Simulation summary

Compound  System  Theory  Remark  Initial-state Zn 1s core-level binding energy shift relative to the Zn average in the defect-free film [eV]  Zn 1s binding energy shift without final-state effects, relative to the same atom in the absence of the defect [eV]
amorphous indium gallium zinc oxide with an atomic ratio of In:Ga:Zn = 5:1:6  Zn atom (bonded to 4 O; 2.59 Å from the defect) at an O vacancy holding one H (charge -1; as H on metal; the missing O was bonded to 2 In and 2 Zn; nearest metals Zn at 1.8 Å, In at 2.0 Å, Zn at 2.3 Å, In at 2.7 Å and In at 3.7 Å)  r2SCAN  not checked against measurements; a learned potential made the glass; it may ionize in a larger cell; metals trap two of the electrons, and in HSE06 such forms are almost never as stable as charge +1; without the cell's charged background, about 0.2 eV higher per unit of positive charge; with the core hole its sign may differ  -0.03  0.09
amorphous InGaZnO₄ (a-InGaZnO₄)  Zn atom (bonded to 5 O; 3.94 Å from the defect) at an O vacancy (charge 0; the missing O was bonded to 3 In and 1 Ga; nearest metals In at 1.8 Å, In at 2.0 Å, In at 2.2 Å, Ga at 2.4 Å and Ga at 3.3 Å)  r2SCAN  not checked against measurements; a learned potential made the glass; with the core hole its sign may differ  -0.41  0.04
amorphous indium gallium zinc oxide with an atomic ratio of In:Ga:Zn = 1:3:6  Zn atom (bonded to 4 O; 3.77 Å from the defect) at an O vacancy holding one H (charge -1; as H on metal; the missing O was bonded to 1 In, 2 Ga and 1 Zn; nearest metals Ga at 1.7 Å, Ga at 1.7 Å, Zn at 1.9 Å, In at 2.6 Å and Ga at 3.2 Å)  r2SCAN  not checked against measurements; a learned potential made the glass; metals trap two of the electrons, and in HSE06 such forms are almost never as stable as charge +1; without the cell's charged background, about 0.2 eV higher per unit of positive charge; with the core hole its sign may differ  0.32  -0.15
amorphous indium gallium zinc oxide with an atomic ratio of In:Ga:Zn = 2:1:2  Zn atom (bonded to 4 O; 3.71 Å from the defect) at an O vacancy holding two H (charge +2; as one H on metal and a hydroxyl; the missing O was bonded to 3 In and 1 Ga; nearest metals Ga at 1.8 Å, In at 2.3 Å, In at 2.5 Å, In at 2.5 Å and Ga at 3.6 Å)  r2SCAN  not checked against measurements; a learned potential made the glass; without the cell's charged background, about 0.2 eV higher per unit of positive charge; with the core hole its sign may differ  0.31  -0.03
amorphous indium gallium zinc oxide with an atomic ratio of In:Ga:Zn = 3:1:2  Zn atom (bonded to 4 O; 2.90 Å from the defect) at an O vacancy holding one H (charge +1; as H on metal; the missing O was bonded to 2 In, 1 Ga and 1 Zn; nearest metals In at 2.0 Å, In at 2.2 Å, Ga at 2.3 Å, Zn at 2.9 Å and Ga at 3.3 Å)  r2SCAN  not checked against measurements; a learned potential made the glass; without the cell's charged background, about 0.2 eV higher per unit of positive charge; with the core hole its sign may differ  0.20  -0.22
amorphous indium gallium zinc oxide with an atomic ratio of In:Ga:Zn = 1:1:4  Zn atom (bonded to 4 O; 2.73 Å from the defect) at interstitial H (charge -1; as H on metal; nearest metals In at 1.8 Å, Ga at 2.4 Å, Zn at 2.6 Å, Zn at 2.7 Å and Ga at 3.3 Å)  r2SCAN  not checked against measurements; a learned potential made the glass; usually not the lowest form at this charge; without the cell's charged background, about 0.2 eV higher per unit of positive charge; with the core hole its sign may differ  -0.08  -0.04
amorphous In-Zn oxide (In:Zn = 1:2)  Zn atom (bonded to 4 O; 3.51 Å from the defect) at an O vacancy holding two H (charge 0; as two H on metals; the missing O was bonded to 4 In; nearest metals In at 2.3 Å, In at 2.6 Å, In at 2.6 Å, In at 2.8 Å and Zn at 3.0 Å)  r2SCAN  not checked against measurements; a learned potential made the glass; with the core hole its sign may differ  -0.05  -0.05
amorphous indium gallium zinc oxide with an atomic ratio of In:Ga:Zn = 3:1:1  Zn atom (bonded to 3 O; to 4 O without the defect; 2.79 Å from the defect) at an O vacancy (charge +2; the missing O was bonded to 2 In and 2 Zn; nearest metals In at 2.2 Å, In at 2.3 Å, Zn at 2.4 Å, Zn at 2.8 Å and Zn at 3.0 Å)  r2SCAN  not checked against measurements; a learned potential made the glass; without the cell's charged background, about 0.2 eV higher per unit of positive charge; with the core hole its sign may differ  0.71  0.78
amorphous ternary oxide containing indium and zinc in a mole ratio of 1 to 5  Zn atom (bonded to 3 O; to 4 O without the defect; 2.83 Å from the defect) at an O vacancy holding two H (charge +2; as one H on metal and a hydroxyl; the missing O was bonded to 1 In and 3 Zn; nearest metals Zn at 1.9 Å, Zn at 2.2 Å, In at 2.3 Å, Zn at 2.8 Å and Zn at 3.1 Å)  r2SCAN  not checked against measurements; a learned potential made the glass; without the cell's charged background, about 0.2 eV higher per unit of positive charge; with the core hole its sign may differ  1.25  0.70
amorphous Ga-Zn oxide (Ga:Zn = 1:5)  Zn atom (bonded to 3 O; 3.76 Å from the defect) at interstitial H (charge +1; as a hydroxyl; nearest metals Ga at 2.3 Å, Zn at 2.6 Å, Ga at 2.7 Å, Zn at 2.9 Å and Zn at 3.1 Å)  r2SCAN  not checked against measurements; a learned potential made the glass; without the cell's charged background, about 0.2 eV higher per unit of positive charge; with the core hole its sign may differ  1.24  0.00
amorphous indium gallium zinc oxide with an atomic ratio of In:Ga:Zn = 1:1:2  Zn atom (bonded to 4 O; 3.99 Å from the defect) at an O vacancy (charge +2; the missing O was bonded to 1 In, 1 Ga and 2 Zn; nearest metals Zn at 1.8 Å, In at 2.3 Å, Zn at 2.5 Å, Zn at 3.0 Å and Ga at 3.1 Å)  r2SCAN  not checked against measurements; a learned potential made the glass; includes a lasting rearrangement of the glass; without the cell's charged background, about 0.2 eV higher per unit of positive charge; with the core hole its sign may differ  -0.21  0.10
amorphous In-Zn oxide (In:Zn = 1:3)  Zn atom (bonded to 4 O; 3.18 Å from the defect) at interstitial H (charge -1; as a hydroxyl; nearest metals Zn at 2.2 Å, Zn at 2.4 Å, Zn at 2.4 Å, Zn at 2.4 Å and Zn at 2.4 Å)  r2SCAN  not checked against measurements; a learned potential made the glass; it may ionize in a larger cell; metals trap two of the electrons, and in HSE06 such forms are almost never as stable as charge +1; without the cell's charged background, about 0.2 eV higher per unit of positive charge; with the core hole its sign may differ  0.18  0.22
amorphous ternary oxide containing gallium and zinc in a mole ratio of 2 to 1  Zn atom (neighbours O at 1.90, 1.90 and 1.94 Å; nearest metal Zn at 2.97 Å; 2.58 Å from the defect) at an O vacancy (charge +2; the missing O was bonded to 2 Ga and 1 Zn; nearest metals Zn at 2.6 Å, Ga at 2.9 Å, Ga at 3.0 Å, Ga at 3.1 Å and Ga at 3.2 Å)  r2SCAN  not checked against measurements; a learned potential made the glass; without the cell's charged background, about 0.2 eV higher per unit of positive charge; with the core hole its sign may differ  0.56  0.79
amorphous indium gallium zinc oxide with an atomic ratio of In:Ga:Zn = 5:1:3  Zn atom (bonded to 4 O; 3.81 Å from the defect) at an O vacancy holding one H (charge +1; as H on metal; the missing O was bonded to 3 In and 1 Ga; nearest metals Ga at 1.8 Å, In at 2.2 Å, In at 2.3 Å, In at 2.3 Å and In at 3.4 Å)  r2SCAN  not checked against measurements; a learned potential made the glass; without the cell's charged background, about 0.2 eV higher per unit of positive charge; with the core hole its sign may differ  0.00  -0.02
amorphous ternary oxide containing gallium and zinc in a mole ratio of 1 to 1  Zn atom (bonded to 4 O; to 5 O without the defect; 3.64 Å from the defect) at an O vacancy (charge +2; the missing O was bonded to 1 Ga and 3 Zn; nearest metals Zn at 2.0 Å, Zn at 2.3 Å, Zn at 2.5 Å, Ga at 3.2 Å and Ga at 3.2 Å)  r2SCAN  not checked against measurements; a learned potential made the glass; includes a lasting rearrangement of the glass; without the cell's charged background, about 0.2 eV higher per unit of positive charge; with the core hole its sign may differ  0.91  0.69
amorphous In-Ga-Zn oxide (In:Ga:Zn = 4:2:3)  Zn atom (bonded to 4 O; 3.74 Å from the defect) at interstitial H (charge -1; as a hydroxyl; nearest metals In at 2.4 Å, In at 2.5 Å, Ga at 2.9 Å, Ga at 2.9 Å and In at 3.1 Å)  r2SCAN  not checked against measurements; a learned potential made the glass; it may ionize in a larger cell; metals trap two of the electrons, and in HSE06 such forms are almost never as stable as charge +1; includes a lasting rearrangement of the glass; without the cell's charged background, about 0.2 eV higher per unit of positive charge; with the core hole its sign may differ  0.10  -0.10
amorphous indium gallium zinc oxide with an atomic ratio of In:Ga:Zn = 1:3:2  Zn atom (bonded to 4 O; to 5 O without the defect; 2.32 Å from the defect) at an O vacancy holding one H (charge -1; as H on metal; the missing O was bonded to 1 In, 1 Ga and 2 Zn; nearest metals Zn at 1.4 Å, Ga at 1.6 Å, Zn at 2.3 Å, In at 2.4 Å and Ga at 3.4 Å)  r2SCAN  not checked against measurements; a learned potential made the glass; it may ionize in a larger cell; metals trap two of the electrons, and in HSE06 such forms are almost never as stable as charge +1; without the cell's charged background, about 0.2 eV higher per unit of positive charge; with the core hole its sign may differ  0.39  0.47
amorphous indium gallium zinc oxide with an atomic ratio of In:Ga:Zn = 2:1:1  Zn atom (bonded to 4 O; 3.53 Å from the defect) at interstitial H (charge +1; as a hydroxyl; nearest metals Zn at 2.4 Å, In at 2.6 Å, Zn at 2.6 Å, Ga at 2.7 Å and In at 2.8 Å)  r2SCAN  not checked against measurements; a learned potential made the glass; includes a lasting rearrangement of the glass; without the cell's charged background, about 0.2 eV higher per unit of positive charge; with the core hole its sign may differ  0.37  -0.02
amorphous indium gallium zinc oxide with an atomic ratio of In:Ga:Zn = 1:2:1  Zn atom (bonded to 4 O; 3.31 Å from the defect) at interstitial H (charge -1; as a hydroxyl; nearest metals Zn at 2.3 Å, Ga at 2.4 Å, Zn at 2.9 Å, In at 2.9 Å and Ga at 3.0 Å)  r2SCAN  not checked against measurements; a learned potential made the glass; metals trap two of the electrons, and in HSE06 such forms are almost never as stable as charge +1; includes a lasting rearrangement of the glass; without the cell's charged background, about 0.2 eV higher per unit of positive charge; with the core hole its sign may differ  0.12  0.01